DFT (LDA) run on Ir3S8 (R-3), As dopant on a S site (As_{S}) (3-fold site), 1/24 substitution finished: density of states within about 0.4 eV of the Fermi level = 0.239 states/eV per atom
v2-sregTM run on Sn5Te6 (C2/m) finished: density of states within about 0.4 eV of the Fermi level = 0.490 states/eV per atom
DFT-PBEsol run on Rh2CaGe2 (P4/nmm), neutral vacant Rh site (Va_{Rh}) (4-fold site), 30-atom supercell finished: density of states within about 0.4 eV of the Fermi level = 0.478 states/eV per atom
mBEEF run on GaTi4C3 MAX phase, Nb dopant on a Ti site (Nb_{Ti}) (3-fold site), 3.12% Nb-doped finished: density of states within about 0.4 eV of the Fermi level = 0.251 states/eV per atom